- PbPt8Pd [I4/mmm]: DFT-r2SCAN shear modulus 49 GPa, Young's modulus 137 GPa
- Al3Mn2Si [C2]: DFT-PBE shear modulus 87 GPa, Young's modulus 218 GPa
- CuGaO5P [C2/m]: DFT-r2SCAN shear modulus 41 GPa, Young's modulus 105 GPa
- NaLi2NbO4 [I-42m]: DFT-r2SCAN shear modulus 23.9 GPa, Young's modulus 62 GPa
- Cs3Zn4Sb5O18 [P-1]: r2SCAN+rVV10 shear modulus 25.6 GPa, Young's modulus 67.9 GPa
- Zr4Sb2H [I4mm]: DFT-r2SCAN shear modulus 38 GPa, Young's modulus 104 GPa